* product complex of the gas-phase oxygen transfer IrCp + N2O → IrOCp + N2, triplet multiplicity: ωB97X-D3(BJ) N-O distance (bond that the reaction breaks) 3.57 Å, N-O Mayer bond order (bond that the reaction breaks) 0.02, Ir-O distance (bond that the reaction forms) 1.82 Å, Ir-O Mayer bond order (bond that the reaction forms) 1.44